Computed values

Within r2SCAN, SrPdZnAs₂ (I-4m2) is found to have a cell parameter a of 4.160 Å, a c-axis length of 11.92 Å, a ρ of 6.591 g/cm3 and a mean nearest-neighbour distance of 2.710 Å.
Within PET-OMat-S (machine-learned potential), CoIn8 (P-62m) (-0.75% biaxial strain in the (0001) plane) is found to have a strain energy Es of 0.347 meV per atom and an average in-plane stress (σxx + σyy)/2 (tensile > 0) of -0.300 GPa.
Hf₂RuIr (Fm-3m) was studied in PBEsol, where its theoretical energy band gap equals 0.00 eV.
Cs₃Ag₂I (P4/mmm) (+3% uniaxial strain along [100], other dimensions held) was studied in TASK, where its theoretical lowest direct bandgap equals 2.338 eV.